Q: What does DFT-PBEsol give for PbCoNa2O4 (C2/m)?
A: The formation enthalpy is -1.23 eV/atom.

Q: What does DFT-PBE give for AlNiCoTi (P4mm)?
A: The formation enthalpy is -0.52 eV/atom.

Task: estimate the DFT-PBE result for V5CoAs3 (P63/mcm).
Answer: formation enthalpy -0.30 eV/atom

Task: estimate the DFT-PBEsol result for Nb2ZrBa3O9 (P4/mmm).
Answer: formation enthalpy -3.14 eV/atom

Task: estimate the DFT-PBE result for La2BiTiO6 (R3) (remark: doubtful: it includes the strain energy of another functional's geometry).
Answer: formation enthalpy -2.74 eV/atom

Q: What does DFT-r2SCAN give for Ti3Hf (P63/mmc)?
A: The formation enthalpy is 0.02 eV/atom.

Task: estimate the DFT-PBE result for OsK2I5Br (I4mm).
Answer: formation enthalpy -0.75 eV/atom

Task: estimate the PBE+D3(BJ) result for PbSb2Nb2O9 (I4/mmm).
Answer: formation enthalpy -1.97 eV/atom